DFT results

| Crystal | System | Method | Remark | Result |
|---|---|---|---|---|
| HCOO adsorbed on Rh(111) precovered with 9.9 CO per nm² | 1.01 nm² cell | rev-vdW-DF2 | this method missed its lab check on clean surfaces | ΔE_f (vs. H2O(g), CH4(g), H2(g)) 1.71 eV; ΔΔE_ads vs. clean surface (positive = weaker binding) 0.58 eV |
| self-trapped-hole peroxide state (q = +2) in amorphous In2O3 | localized within a few Å of a VBM O site, initial d(O–In) = 2.06, 2.15, 2.17 Å, E_F = E_CBM, vs. the pristine film | DD-PBE0 | a learned potential made the glass; not checked against measurements, and a related check on crystals missed; one site in one model | formation energy in charge state +2 2.37 eV |
| H adatom on Mo(110) precovered with 4.6 H atoms per nm² | A = 1.75 nm² | RPBE//rev-vdW-DF2 | the same calculation in rev-vdW-DF2 missed its lab check on clean surfaces | formation energy referenced to gas-phase H2 -0.61 eV |
| ScI adsorbed on the Al/Sc termination of Al3Sc(111) | - | RPBE//rev-vdW-DF2 | the same calculation in rev-vdW-DF2 missed its lab check | formation energy E_f with respect to solid scandium and gaseous HI and H2 -1.99 eV |
| CH3NC(CH3)NCH adsorbed on Co/Si-terminated CoSi(100) | - | RPBE//rev-vdW-DF2 | the same calculation in rev-vdW-DF2 missed its lab check | ΔE_f (vs. CH4(g), NH3(g), H2(g)) 5.60 eV |
| Si(CH3)(OC(CH3)(CHC(CH3)(O)))(ads) on Co(0001) | - | RPBE//rev-vdW-DF2 | the same calculation in rev-vdW-DF2 missed its lab check | ΔE_form (ref. CH4(g), SiH4(g), H2O(g), H2(g)) 6.38 eV |
| an interstitial N2 molecule in amorphous In-Ga oxide (In:Ga = 1:1) | at a site beside a void where it rests at charge 0 as an N2 molecule, with N bonded to no metal, and N bonded to no metal, Fermi level at the conduction band minimum, against N2 gas | HSE06 | a learned potential made the glass; not checked against measurements; without dispersion; one site in one model | formation energy in charge state 0 1.00 eV |
| interstitial H atom near the interface of an Al2O3 layer on Si(001) | 6.4 Å into the amorphous Al2O3 from interface 2, the lower (001) face of Si against Al2O3, bonded to 1 O at charge +1, bonded to 2 Al at charge -1, Fermi level at the VBM of Si, against H2 molecules | r2SCAN | one site in one model; not checked against measurements | defect formation energy in charge state +1 -0.04 eV; defect formation energy in charge state -1 1.23 eV |
| Mo(NH3)F3 adsorbate on the mixed molybdenum/nitrogen termination of beta-Mo2N(001) | - | RPBE//rev-vdW-DF2 | the same calculation in rev-vdW-DF2 missed its lab check | formation energy referenced to solid Mo and gas-phase HF, NH3 and H2 -3.05 eV |
| Ti(NH2) adsorbed on the N/Ti termination of TiN(100) | - | rev-vdW-DF2 | this method missed its lab check | formation energy E_f with respect to solid titanium and gaseous NH3 and H2 0.42 eV |
| adsorbed CN on NiAl(110) (mixed Al/Ni termination, O precoverage 10.7 nm⁻²) | A = 0.94 nm² | r2SCAN+rVV10//rev-vdW-DF2 | the same calculation in rev-vdW-DF2 missed its lab check on clean surfaces; the surface itself rearranges | ΔE_f (vs. CH4(g), NH3(g), H2(g)) 2.57 eV; ΔΔE_ads vs. clean surface (positive = weaker binding) 0.19 eV |
| N-for-O substitution in amorphous Ga-Zn oxide with 1 Ga to every 1 Zn | O site, original bond lengths 1.79 Å (Ga), 1.90 Å (Zn), 1.95 Å (Zn), Fermi energy at the CBM, relative to ½N2 and ½O2 | r2SCAN | a learned potential made the glass; not checked against measurements, and a related check on crystals missed; a single hole may be bound too weakly; one site in one model | formation energy in charge state 0 4.44 eV |